Relaxed structures from a DFT study of Fe on Ga's site at the Ga core of the 30° Shockley partial in GaSb (F-43m)

They can include metastable forms and reference structures, such as a clean host or a free molecule. Learned potentials proposed many of the starting structures, and made any amorphous part.

The defect in the dipole's cell (FeGa287Sb288, net moment 5 μB), relaxed in r2SCAN:
576
Lattice="23.1983 -21.2788 1.0439 21.9976 21.2788 -0.9209 0 0 17.3492" pbc="T T T"
Sb 13.518 10.181 -0.388
Ga 31.075 11.065 -0.313
Sb 18.607 6.638 -0.197
Sb 26.13 6.622 -0.165
Ga 21.118 7.512 -0.163
Ga 28.625 7.503 -0.222
Sb 21.087 10.167 -0.176
Sb 28.592 10.154 -0.228
Ga 23.592 11.047 -0.172
Ga 16.045 11.054 -0.248
Sb 16.072 13.718 -0.219
Ga 26.094 14.586 -0.164
Sb 23.708 3.084 -0.078
Ga 18.674 3.985 -0.126
Ga 26.202 3.97 -0.106
Sb 23.594 13.702 -0.133
Ga 18.596 14.594 -0.144
Sb 26.12 17.242 -0.084
Sb 18.66 17.252 -0.055
Ga 21.182 18.151 -0.026
Sb 14.02 -0.482 0.15
Ga 23.829 0.432 0.052
Ga 16.463 0.45 0.058
Ga 14.037 -3.145 0.305
Ga 29.065 -3.096 0.264
Sb 31.693 -7.502 0.433
Sb 34.228 -3.877 0.433
Ga 11.61 -6.828 0.501
Ga 34.211 -6.563 0.535
Sb 11.628 -4.215 0.509
Sb 9.078 -7.582 0.641
Ga 6.608 -3.132 0.773
Ga 36.775 -3.037 0.929
Sb 6.651 -0.454 0.935
Ga 4.215 0.48 1.047
Sb 44.598 -0.46 1.182
Ga 42.122 0.444 1.247
Sb 4.567 3.121 1.306
Sb 36.936 -0.391 1.407
Ga 7.123 3.989 1.375
Sb 7.18 6.651 1.479
Ga 37.317 4.055 1.622
Sb 37.355 6.693 1.658
Ga 9.717 7.501 1.692
Sb 12.361 3.045 1.831
Sb 34.832 3.219 1.825
Ga 32.362 7.563 1.798
Sb 32.341 10.202 1.826
Ga 12.257 11.098 1.753
Ga 14.868 3.977 1.948
Sb 14.813 6.636 1.862
Sb 29.888 6.634 1.936
Sb 17.314 10.176 1.935
Ga 27.341 11.036 1.95
Sb 10.368 -0.675 2.005
Ga 29.948 3.978 2.005
Sb 22.374 6.626 2.016
Ga 17.331 7.517 1.957
Ga 24.876 7.504 2.005
Sb 24.844 10.156 1.992
Ga 19.831 11.052 1.993
Sb 19.842 13.71 2.03
Sb 27.331 13.687 1.986
Sb 32.52 -0.436 2.131
Sb 19.943 3.092 2.067
Sb 27.464 3.088 2.065
Ga 22.445 3.973 2.078
Ga 22.353 14.593 2.05
Sb 22.404 17.251 2.136
Ga 24.91 18.15 2.113
Sb 25.131 -0.454 2.211
Ga 20.097 0.444 2.242
Ga 27.623 0.434 2.168
Ga 22.767 -17.267 2.349
Sb 17.61 -0.449 2.288
Ga 12.737 0.437 2.262
Sb 20.264 -18.168 2.382
Sb 22.833 -14.611 2.43
Ga 25.344 -13.725 2.441
Ga 22.83 -6.641 2.44
Sb 22.77 -3.987 2.37
Ga 17.754 -3.103 2.395
Ga 25.272 -3.106 2.374
Ga 17.849 -13.709 2.495
Sb 17.853 -11.059 2.521
Sb 25.369 -11.067 2.473
Ga 20.351 -10.176 2.473
Ga 27.884 -10.187 2.519
Sb 20.329 -7.523 2.456
Sb 27.877 -7.527 2.493
Ga 15.314 -6.662 2.536
Sb 15.273 -4.008 2.482
Sb 30.353 -3.979 2.477
Ga 32.863 -3.054 2.53
Ga 30.393 -6.639 2.575
Ga 10.337 -3.264 2.615
Sb 32.942 -11.097 2.685
Ga 12.849 -10.222 2.661
Sb 12.835 -7.58 2.694
Sb 35.478 -7.501 2.74
Ga 34.81 0.706 2.66
Ga 7.825 -6.715 2.827
Sb 7.842 -4.072 2.888
Ga 38.012 -6.654 2.982
Ga 8.112 0.452 2.994
Sb 38.066 -3.993 3.071
Ga 40.615 -3.128 3.167
Sb 3.051 -0.46 3.22
Ga 0.578 0.453 3.287
Sb 40.89 -0.473 3.401
Ga 38.424 0.393 3.503
Sb 8.433 3.068 3.53
Sb 38.54 3.085 3.733
Ga 36.112 7.558 3.846
Ga 11 3.885 3.923
Sb 10.996 6.575 3.893
Ga 33.626 4.17 3.985
Sb 33.59 6.777 3.98
Ga 13.516 7.501 4.004
Sb 13.518 10.18 3.95
Ga 31.094 11.054 4.021
Sb 18.601 6.632 4.142
Ga 28.636 7.516 4.11
Sb 28.599 10.166 4.106
Ga 16.041 11.062 4.09
Sb 16.061 13.728 4.124
Sb 16.152 3.091 4.161
Sb 31.209 3.091 4.157
Ga 18.667 3.976 4.215
Ga 26.204 3.968 4.23
Sb 26.143 6.623 4.168
Ga 21.113 7.512 4.178
Sb 21.091 10.168 4.165
Ga 23.605 11.042 4.173
Sb 23.604 13.703 4.207
Ga 18.587 14.594 4.203
Ga 26.107 14.591 4.174
Sb 26.158 17.251 4.25
Ga 31.277 0.409 4.31
Sb 23.713 3.088 4.257
Sb 18.639 17.253 4.298
Ga 21.158 18.148 4.317
Sb 28.806 -0.455 4.392
Sb 21.394 -0.45 4.396
Ga 16.294 0.446 4.427
Ga 23.88 0.437 4.373
Sb 23.999 -18.162 4.512
Ga 26.521 -17.262 4.526
Ga 21.51 -3.102 4.529
Sb 13.793 -0.477 4.544
Ga 19.022 -17.273 4.571
Sb 19.084 -14.615 4.644
Sb 26.595 -14.605 4.614
Ga 21.583 -13.725 4.607
Sb 21.599 -11.067 4.639
Ga 24.105 -10.183 4.637
Sb 24.088 -7.527 4.618
Ga 26.599 -6.65 4.646
Ga 19.076 -6.644 4.626
Sb 19.019 -3.991 4.561
Sb 26.543 -3.995 4.567
Ga 14.01 -3.126 4.646
Ga 29.05 -3.1 4.608
Ga 29.119 -13.725 4.68
Sb 29.157 -11.06 4.703
Ga 16.605 -10.182 4.7
Sb 16.583 -7.533 4.69
Sb 14.119 -11.087 4.795
Ga 31.682 -10.178 4.826
Sb 31.698 -7.501 4.769
Ga 11.547 -6.653 4.848
Sb 34.247 -3.88 4.768
Ga 34.219 -6.565 4.869
Sb 11.523 -3.982 4.862
Sb 9.072 -7.577 4.979
Ga 6.668 -3.144 5.104
Ga 36.817 -3.081 5.245
Sb 6.918 -0.478 5.211
Ga 34.899 0.7 5.174
Ga 4.418 0.453 5.337
Sb 44.511 -0.461 5.555
Ga 42.033 0.446 5.635
Sb 4.596 3.111 5.632
Sb 37.183 -0.462 5.689
Ga 7.138 3.981 5.694
Sb 7.192 6.645 5.803
Ga 37.345 4.06 5.918
Sb 37.364 6.697 5.992
Ga 9.724 7.5 6.022
Sb 34.875 3.198 6.074
Ga 12.256 11.1 6.09
Sb 12.322 3.026 6.188
Sb 14.799 6.619 6.205
Ga 32.353 7.574 6.183
Sb 32.339 10.21 6.186
Ga 14.848 3.953 6.293
Ga 29.938 3.985 6.303
Sb 29.88 6.639 6.276
Ga 17.321 7.507 6.293
Ga 24.882 7.513 6.332
Sb 17.307 10.168 6.268
Ga 19.828 11.04 6.336
Ga 27.331 11.025 6.285
Sb 27.322 13.677 6.332
Sb 32.747 -0.379 6.412
Sb 19.95 3.094 6.401
Sb 27.456 3.089 6.406
Ga 22.45 3.976 6.414
Sb 22.38 6.631 6.352
Sb 24.825 10.168 6.363
Sb 19.85 13.701 6.363
Ga 22.362 14.593 6.388
Ga 24.919 18.157 6.436
Ga 20.125 0.444 6.538
Sb 22.413 17.253 6.462
Sb 17.645 -0.454 6.559
Sb 25.096 -0.457 6.577
Ga 27.574 0.435 6.551
Sb 20.248 -18.166 6.726
Ga 22.756 -17.265 6.692
Sb 22.766 -3.989 6.713
Ga 17.757 -3.106 6.719
Ga 25.267 -3.108 6.715
Sb 22.827 -14.609 6.77
Ga 17.856 -13.705 6.827
Ga 25.338 -13.717 6.781
Sb 25.369 -11.059 6.81
Ga 20.352 -10.175 6.813
Sb 20.326 -7.523 6.8
Sb 27.887 -7.517 6.829
Ga 22.827 -6.642 6.782
Sb 15.277 -4.012 6.801
Sb 30.376 -3.957 6.808
Ga 12.569 0.421 6.763
Sb 17.855 -11.056 6.861
Ga 27.887 -10.178 6.859
Ga 15.321 -6.665 6.861
Ga 30.406 -6.622 6.908
Ga 32.891 -3.015 6.851
Sb 32.944 -11.098 7.021
Ga 12.849 -10.225 6.962
Sb 12.839 -7.585 6.958
Sb 35.473 -7.5 7.081
Ga 10.307 -3.261 7.141
Ga 7.816 -6.728 7.172
Ga 38.003 -6.65 7.334
Sb 7.818 -4.088 7.261
Sb 38.046 -3.986 7.439
Ga 40.589 -3.116 7.52
Sb 3.107 -0.451 7.48
Ga 7.939 0.478 7.5
Ga 0.631 0.456 7.564
Sb 10.291 -0.668 7.752
Sb 40.767 -0.452 7.797
Ga 38.28 0.483 7.943
Sb 8.394 3.091 7.887
Sb 38.511 3.142 8.085
Sb 10.985 6.582 8.235
Ga 36.109 7.564 8.181
Ga 10.978 3.896 8.273
Ga 33.641 4.008 8.297
Sb 33.625 6.665 8.304
Ga 13.51 7.503 8.343
Sb 13.517 10.181 8.286
Sb 28.586 10.156 8.447
Ga 16.043 11.054 8.426
Ga 31.071 11.064 8.361
Sb 16.172 3.089 8.496
Sb 31.175 3.12 8.483
Ga 18.676 3.985 8.549
Sb 18.605 6.639 8.477
Sb 26.126 6.628 8.509
Ga 21.114 7.524 8.511
Ga 28.621 7.505 8.452
Sb 21.123 10.182 8.499
Fe 23.593 11.049 8.498
Sb 16.072 13.718 8.455
Sb 23.592 13.667 8.546
Ga 18.597 14.593 8.531
Ga 26.081 14.588 8.51
Ga 31.405 0.477 8.554
Sb 23.709 3.086 8.596
Ga 26.201 3.974 8.569
Sb 26.12 17.245 8.59
Sb 18.659 17.252 8.62
Ga 21.18 18.154 8.648
Sb 21.34 -0.45 8.747
Sb 28.912 -0.446 8.689
Ga 23.829 0.433 8.726
Ga 16.463 0.451 8.733
Sb 24.011 -18.161 8.839
Sb 14.02 -0.481 8.824
Ga 19.018 -17.268 8.916
Ga 26.532 -17.263 8.851
Sb 26.601 -14.606 8.942
Ga 21.581 -13.723 8.948
Sb 19.003 -3.988 8.901
Sb 26.554 -3.986 8.902
Ga 21.497 -3.102 8.868
Ga 29.065 -3.096 8.939
Sb 19.079 -14.611 8.985
Ga 29.127 -13.735 9.01
Sb 21.603 -11.066 8.977
Sb 29.158 -11.067 9.037
Ga 16.593 -10.186 9.039
Ga 24.109 -10.18 8.976
Sb 16.567 -7.534 9.031
Sb 24.096 -7.524 8.955
Ga 19.061 -6.642 8.966
Ga 26.607 -6.643 8.981
Ga 14.038 -3.144 8.979
Sb 14.096 -11.066 9.132
Sb 31.692 -7.502 9.108
Sb 34.228 -3.877 9.108
Ga 31.682 -10.18 9.161
Ga 11.609 -6.829 9.176
Ga 34.211 -6.563 9.209
Sb 11.629 -4.215 9.184
Sb 9.077 -7.583 9.316
Ga 6.609 -3.132 9.448
Ga 36.774 -3.037 9.604
Sb 6.651 -0.453 9.61
Ga 4.215 0.481 9.722
Sb 44.597 -0.458 9.857
Ga 42.121 0.446 9.921
Sb 4.568 3.122 9.98
Sb 36.935 -0.391 10.081
Ga 7.123 3.99 10.05
Sb 7.18 6.651 10.153
Ga 37.317 4.055 10.296
Sb 37.355 6.693 10.332
Ga 9.717 7.501 10.366
Ga 12.257 11.098 10.428
Sb 12.361 3.045 10.506
Sb 34.832 3.219 10.5
Sb 14.812 6.636 10.537
Ga 32.36 7.563 10.473
Sb 32.34 10.202 10.5
Ga 14.868 3.977 10.623
Sb 29.886 6.634 10.61
Ga 17.331 7.518 10.631
Sb 17.31 10.176 10.609
Sb 24.82 10.169 10.633
Ga 27.329 11.03 10.626
Sb 10.368 -0.675 10.679
Sb 19.944 3.093 10.742
Sb 27.463 3.088 10.739
Ga 29.948 3.979 10.679
Sb 22.376 6.63 10.686
Ga 24.878 7.514 10.683
Ga 19.829 11.048 10.655
Sb 19.845 13.708 10.702
Sb 27.327 13.684 10.656
Ga 22.356 14.6 10.713
Sb 32.52 -0.436 10.806
Ga 27.623 0.434 10.842
Ga 22.446 3.975 10.752
Sb 22.402 17.257 10.811
Ga 24.909 18.152 10.787
Sb 25.131 -0.454 10.885
Ga 12.736 0.437 10.937
Ga 20.098 0.444 10.916
Ga 22.766 -17.266 11.024
Sb 22.77 -3.987 11.045
Ga 25.272 -3.106 11.049
Sb 17.611 -0.449 10.963
Sb 20.263 -18.167 11.057
Sb 22.833 -14.611 11.104
Ga 25.344 -13.725 11.116
Sb 25.369 -11.067 11.147
Ga 20.351 -10.176 11.147
Sb 20.329 -7.523 11.13
Ga 22.83 -6.641 11.114
Ga 17.755 -3.102 11.07
Ga 17.849 -13.709 11.169
Sb 17.853 -11.059 11.195
Ga 27.884 -10.187 11.194
Sb 27.877 -7.527 11.167
Ga 15.314 -6.662 11.21
Ga 30.393 -6.639 11.25
Sb 15.274 -4.007 11.157
Sb 30.353 -3.979 11.152
Ga 32.862 -3.053 11.204
Ga 12.848 -10.222 11.335
Ga 10.337 -3.265 11.29
Ga 34.81 0.706 11.335
Sb 32.942 -11.097 11.36
Sb 12.835 -7.58 11.368
Sb 35.478 -7.501 11.414
Ga 7.822 -6.716 11.501
Sb 7.841 -4.073 11.562
Ga 38.011 -6.654 11.656
Sb 38.066 -3.993 11.745
Ga 8.112 0.452 11.668
Ga 40.615 -3.128 11.841
Sb 3.051 -0.458 11.895
Ga 0.578 0.455 11.962
Sb 40.89 -0.473 12.075
Ga 38.423 0.393 12.178
Sb 8.433 3.068 12.204
Sb 38.539 3.085 12.408
Ga 36.111 7.558 12.521
Ga 11 3.885 12.598
Sb 10.996 6.575 12.568
Sb 13.519 10.181 12.625
Ga 33.626 4.17 12.66
Sb 33.59 6.777 12.654
Ga 13.516 7.502 12.68
Ga 31.092 11.054 12.694
Sb 16.152 3.091 12.836
Sb 31.209 3.091 12.831
Sb 18.601 6.631 12.816
Sb 26.142 6.624 12.846
Ga 21.113 7.511 12.848
Ga 28.635 7.516 12.785
Sb 21.09 10.167 12.83
Sb 28.597 10.166 12.783
Ga 23.602 11.043 12.833
Ga 16.042 11.063 12.767
Sb 16.061 13.728 12.797
Ga 26.106 14.591 12.843
Sb 23.713 3.088 12.93
Ga 18.667 3.976 12.89
Ga 26.205 3.969 12.903
Sb 23.603 13.703 12.871
Ga 18.587 14.595 12.873
Sb 26.157 17.252 12.923
Ga 23.88 0.437 13.047
Ga 31.277 0.409 12.985
Sb 18.64 17.254 12.971
Ga 21.158 18.152 12.995
Sb 28.806 -0.455 13.066
Sb 21.394 -0.45 13.071
Ga 16.294 0.446 13.102
Sb 23.999 -18.16 13.186
Ga 19.022 -17.272 13.245
Ga 26.521 -17.261 13.201
Sb 19.019 -3.992 13.236
Sb 26.543 -3.995 13.241
Ga 21.51 -3.102 13.203
Sb 13.793 -0.477 13.219
Sb 19.084 -14.615 13.318
Sb 26.595 -14.604 13.288
Ga 21.583 -13.724 13.282
Sb 21.599 -11.067 13.313
Ga 24.105 -10.183 13.312
Sb 24.088 -7.527 13.293
Ga 26.599 -6.65 13.321
Ga 19.076 -6.644 13.301
Ga 14.01 -3.126 13.32
Ga 29.05 -3.1 13.283
Ga 29.119 -13.724 13.355
Sb 29.157 -11.06 13.377
Ga 16.605 -10.182 13.375
Sb 16.583 -7.533 13.364
Sb 31.698 -7.501 13.444
Sb 34.247 -3.88 13.442
Sb 14.119 -11.087 13.469
Ga 31.683 -10.178 13.5
Ga 11.546 -6.653 13.522
Ga 34.219 -6.565 13.543
Sb 11.523 -3.982 13.536
Sb 9.071 -7.577 13.652
Ga 6.668 -3.144 13.778
Ga 34.899 0.7 13.848
Ga 36.817 -3.081 13.919
Sb 6.917 -0.478 13.886
Ga 4.418 0.453 14.012
Sb 44.511 -0.458 14.229
Ga 42.033 0.448 14.309
Sb 4.596 3.111 14.307
Sb 37.183 -0.462 14.364
Ga 7.138 3.981 14.368
Sb 7.192 6.646 14.478
Ga 37.345 4.06 14.592
Sb 34.875 3.198 14.749
Sb 37.364 6.697 14.666
Ga 9.724 7.501 14.697
Ga 12.257 11.1 14.765
Sb 12.322 3.026 14.863
Sb 14.8 6.62 14.88
Ga 32.354 7.574 14.857
Sb 17.31 10.168 14.943
Sb 32.338 10.21 14.86
Ga 14.848 3.953 14.968
Ga 29.938 3.983 14.978
Sb 22.377 6.626 15.023
Sb 29.881 6.638 14.95
Ga 17.322 7.507 14.968
Ga 24.879 7.502 15.012
Sb 24.842 10.155 15.005
Ga 19.829 11.046 14.998
Ga 27.34 11.032 14.964
Sb 19.846 13.704 15.035
Sb 27.325 13.682 15.002
Sb 32.747 -0.379 15.086
Sb 19.949 3.093 15.076
Sb 27.456 3.087 15.08
Ga 22.449 3.973 15.088
Ga 22.358 14.592 15.051
Sb 22.413 17.25 15.136
Ga 24.919 18.156 15.11
Sb 17.645 -0.454 15.233
Ga 20.124 0.443 15.212
Ga 27.574 0.434 15.225
Sb 25.096 -0.457 15.252
Sb 20.248 -18.166 15.4
Ga 22.756 -17.264 15.366
Sb 22.827 -14.608 15.444
Sb 22.766 -3.989 15.388
Ga 17.757 -3.107 15.394
Ga 25.267 -3.108 15.39
Ga 12.569 0.421 15.438
Ga 17.856 -13.705 15.501
Ga 25.338 -13.716 15.456
Sb 17.855 -11.056 15.535
Sb 25.37 -11.059 15.485
Ga 20.352 -10.175 15.488
Ga 27.887 -10.178 15.534
Sb 20.326 -7.523 15.474
Sb 27.887 -7.517 15.504
Ga 15.32 -6.665 15.535
Ga 22.827 -6.642 15.456
Sb 15.276 -4.012 15.476
Sb 30.376 -3.957 15.483
Ga 32.891 -3.015 15.526
Ga 12.848 -10.224 15.636
Sb 12.838 -7.585 15.633
Ga 30.406 -6.622 15.583
Sb 32.945 -11.098 15.695
Sb 35.473 -7.499 15.756
Ga 7.818 -6.727 15.846
Ga 10.306 -3.26 15.815
Sb 7.818 -4.087 15.935
Ga 38.004 -6.649 16.008
Sb 38.046 -3.986 16.113
Ga 40.59 -3.116 16.193
Sb 3.108 -0.452 16.155
Ga 0.632 0.456 16.239
Ga 7.939 0.479 16.175
Sb 10.291 -0.668 16.427
Sb 40.767 -0.452 16.472
Ga 38.28 0.483 16.617
Sb 8.394 3.091 16.561
Sb 38.511 3.142 16.76
Ga 10.977 3.896 16.947
Sb 10.985 6.582 16.91
Ga 36.11 7.564 16.855
Ga 33.642 4.007 16.971
Sb 33.626 6.665 16.979
Ga 13.51 7.503 17.017
Ga 31.405 0.476 17.229
Sb 16.171 3.088 17.171
Sb 31.176 3.119 17.158
Sb 21.339 -0.451 17.422
Sb 28.912 -0.447 17.363
Sb 24.011 -18.161 17.514
Ga 26.532 -17.263 17.526
Ga 21.496 -3.102 17.542
Ga 19.018 -17.268 17.591
Sb 26.601 -14.606 17.616
Ga 21.581 -13.723 17.623
Sb 24.096 -7.524 17.63
Ga 19.061 -6.643 17.64
Sb 19.003 -3.988 17.576
Sb 26.554 -3.986 17.576
Sb 19.079 -14.611 17.659
Ga 29.127 -13.735 17.685
Sb 21.603 -11.066 17.652
Sb 29.158 -11.067 17.712
Ga 16.593 -10.186 17.713
Ga 24.109 -10.18 17.651
Sb 16.566 -7.534 17.705
Ga 26.607 -6.643 17.656
Sb 14.095 -11.066 17.807
Ga 31.682 -10.18 17.836
